1. TaSnTe$_{4}$ (P2/m), 2D sheet, 1 layer: PBEsol (remark: doubtful: it includes the strain energy of another functional's geometry) ΔH$_{f}$ -0.2 eV/atom
2. In$_{2}$GaAl$_{2}$Sb$_{5}$ (Imm2): PBEsol ΔH$_{f}$ -0.1 eV/atom
3. Mg$_{2}$Cd$_{4}$SeTe$_{5}$ (Cm): PBEsol ΔH$_{f}$ -0.6 eV/atom
4. alpha-lithium metaaluminate (R-3m): PBEsol (remark: doubtful: it includes the strain energy of another functional's geometry) ΔH$_{f}$ -2.8 eV/atom [experiment: LiAlO2 (phase not stated): formation enthalpy = -1190 kJ/mol (298 K)]